crystal & symmetry & case & functional & remark & result \\
\hline
F occupying the oxygen site in underdense a-InGaZnO$_4$ (ρ = 5.53 g cm⁻³) & - & at an O site originally bonded to Zn at 2.07 Å, In at 2.09 Å, In at 2.15 Å, Zn at 2.17 Å, Fermi level at the conduction band minimum, against ½F2 and ½O2 & HSE06 & a learned potential made the glass; not checked against measurements; one site in one model; includes a lasting rearrangement of the glass & formation energy (charge -1) 0.19 eV \\
tungsten & Im$\bar{3}$m & interstitial F at the 1/2⟨111⟩ edge dislocation, b = 1/2⟨111⟩, line direction ⟨112⟩, slip plane (110), defect spacing of 7.7 Å along the line & PBEsol & - & distance from F to its nearest atom (in the bulk) 2.01 Å; Löwdin charge of F (in the bulk) -0.27 e \\
alpha-alumina & R$\bar{3}$c & $\mathrm{O_{i}}$, total spin moment of 1 μB in the +1 charge state and 0 μB in the 0 charge state & r²SCAN + one-dimensional multiphonon theory with HSE06 coupling & from an extrapolated curve; near or past the s-wave limit, so it only shows fast capture; depends on where the coupling is taken; such values missed their lab check badly, and real capture can be far faster & direct multiphonon capture cross-section at 300 K (hole capture at charge 0) 5.8e-16 cm² \\
amorphous SiO$_2$ with 4.1×10¹⁴ OH/cm² & - & reaction [C2H3O2]* + MoO2Br2 → Br* + [C2H3O2]MoO2Br at a full inhibitor layer of acetic acid (bound by AcOH + OH* → C2H3O2* + H2O; 3.4 per nm²), less one molecule per cell,, supercell area of 1.45 nm² & rev-vdW-DF2//r²SCAN+rVV10 & not checked against measurements; one patch of a glass that a learned potential made; the slab has a lower form & transition-state energy (relative to the separated reactants) 1.06 eV; activation barrier (from the adsorbed state) 1.68 eV; reaction energy (from the separated reactants to the adsorbed products) -0.18 eV; reaction energy (from the separated reactants to the separated products) 0.44 eV \\
gaseous Hf(SiMe3)Cl2 & - & name: dichloro(trimethylsilyl)hafnium & ωB97M-V//ωB97X-D3(BJ) & not checked against measurements; a ground state's spin is unsure & adiabatic electron affinity 1.15 eV \\
hydroxylated m-HfO$_2$($\bar{1}$11) (2.3 terminal OH and 2.3 μ-OH per nm²) & - & band of the bend of OH bonded to two Hf (the lower in wavenumber of 2 such; one mode per cell) at the reacting site before the step O-H* + ZnEt2 → O-ZnEt* + C2H6, simulation cell of 1.3 nm² & r²SCAN+rVV10 & such values missed their lab check in r2SCAN+rVV10 & harmonic wavenumber 944 cm-1; harmonic wavenumber with D in place of H 691 cm-1 \\
disordered RuO2 layer on Ru(0001), with 3.8 OH per nm² (a model of ruthenium's native oxide) & - & reaction O-H* + Ru(tmm)(CO)3 → O-Ru(CO)3(tmm·H)* (Ru(tmm)(CO)3 = tricarbonyl(trimethylenemethane)ruthenium) at a full inhibitor layer of butanethiol (bound by BuSH + OH* → C4H9S* + H2O; 3.8 per nm²), less one molecule per cell,, 1.57 nm² cell & r²SCAN+rVV10 & not checked against measurements; a higher saddle may lie on the way; an unconfirmed saddle; one patch of a glass that a learned potential made; the reference layer relaxed to a lower form & activation barrier (from the adsorbed state) 1.82 eV \\
tetragonal (P42/nmc) Hf$_{0.5}$Zr$_{0.5}$O$_2$ co-doped with La on 12.5% and Si on 6.25% of the cation sites, with compensating vacancies on 3.12% of the O sites & - & relaxed lattice parameters and positions (zero stress), one Hf$_{13}$Zr$_{13}$La$_4$Si$_2$O$_{62}$ SQS, no configurational averaging & LDA & not checked against measurements; the tetragonal cell is distorted, and is tetragonal only on average & mean optical permittivity 5.09 \\